Computed values

We ran r2SCAN on Ti in the Σ11 (113) symmetric grain boundary with a [1-10] tilt axis in bcc Mo (1.01 solute atoms per nm²) (remark: this method missed its lab check) and found that its lowest segregation energy E_seg,min with respect to the most stable solute site in bulk Mo (negative if bound) is -0.28 eV.